Simulation summary

* ruthenium oxide Ru2O5 (P42/mnm, no. 136): hybrid DFT (HSE06) computed least direct gap 1.57 eV